Calculated properties

formula, functional, nearest Al neighbor distance at the minimum-energy binding site [Å], "height h at the preferred adsorption site, above the top atom of the clean surface [Å]", magnitude of the Hirshfeld atomic spin population N↑ − N↓ of the adatom at the minimum-energy site [Bohr magnetons], E(hcp) − E(fcc) [eV]
indium adatom on aluminum (111), r²SCAN+rVV10, 2.87, 2.27, 0.00, -0.024